First-principles data

r²SCAN with HSE06 band edges gives the point defect F$_\text{O}$ in rhombohedral ZnAl$_{10}$O$_{16}$ (space group R3m, rhombohedral) (site 9b at 0.17 0.83 0.76, in the growth that favours it most) (remark: further charges may be stable) a formation energy with the Fermi level at midgap of 0.33 eV.

r²SCAN+rVV10 with HSE06 band edges predicts that the point defect I$_\text{Te}$ in orthorhombic Cs$_2$Te$_2$ (space group Pbam, orthorhombic) (in the growth that favours it most) has a formation energy with the Fermi level at midgap of 0.94 eV.

r²SCAN+rVV10 with HSE06 band edges gives the point defect N$_\text{S}$ in orthorhombic Sb$_4$Se$_3$S$_3$ (space group Pmc2$_1$, orthorhombic) (site 2b at 0.5 0.45 0.27, in the growth that favours it most) a formation energy with the Fermi level at midgap of 2.30 eV.

r²SCAN with HSE06 band edges predicts that the point defect Cl$_\text{O}$ in orthorhombic HfSnO$_4$ (space group Cmmm, orthorhombic) (site 4i at 0 0.31 0, in the growth that favours it most) (remark: further charges may be stable) has a formation energy with the Fermi level at midgap of 1.77 eV.